We ran SevenNet-0 (machine-learned potential) on orthorhombic ordered NbAs0.5P0.5 [#44] and found that its ΔHf is -0.78 eV/atom.
We ran PET-MAD-S 1.6 (machine-learned potential) on tetragonal F5HgNa2 [#123] and found that its ΔHf is -1.88 eV/atom.
We ran vdW-DF3-opt1 on Sc3Pd2Cu [P4/mmm] and found that its ΔHf is -0.72 eV/atom.
We ran PBEsol on tetragonal BInN2 [#115] and found that its ΔHf is -0.12 eV/atom.
We ran LDA on TiVO4 [Pnc2] (remark: doubtful: it includes the strain energy of another functional's geometry) and found that its ΔHf is -3.07 eV/atom.
When monoclinic Al3AsGa5Sb7 [#6] is calculated with TPSS (remark: doubtful: it includes the strain energy of another functional's geometry), the ΔHf is -0.14 eV/atom.
When monoclinic BiClS2Zn [#12] is calculated with PBEsol, the ΔHf is -0.69 eV/atom.
We ran HSE06 on hexagonal C2InSeZr4 [#187] (remark: doubtful: it includes the strain energy of another functional's geometry) and found that its ΔHf is -1.14 eV/atom.
We ran r2SCAN on monoclinic HNaSe [#11] and found that its ΔHf is -0.71 eV/atom. In the lab, HNaSe (II, R-3m) shows a formation enthalpy of -27.8 kcal/mol, or -0.402 eV/atom.
We ran PET-OMat-S (machine-learned potential) on orthorhombic N2ScY [#59] and found that its ΔHf is -1.83 eV/atom.
We ran WC on cubic Cu5Nb [#216] (remark: doubtful: it includes the strain energy of another functional's geometry) and found that its ΔHf is 0.10 eV/atom.
When trigonal VW2 [#164] is calculated with RPA@r²SCAN, the ΔHf is -0.10 eV/atom.
We ran optB88-vdW on tetragonal C2Nb3 [#127] (remark: doubtful: it includes the strain energy of another functional's geometry) and found that its ΔHf is -0.25 eV/atom.
We ran TPSS on tetragonal CuInNiPd [#119] and found that its ΔHf is -0.23 eV/atom.
When orthorhombic BaCu2InS4 [#23] is calculated with r2SCAN, the ΔHf is -0.96 eV/atom.
When Sc6SiGeC2 [Fm-3m] is calculated with SevenNet-0 (machine-learned potential), the ΔHf is -0.80 eV/atom.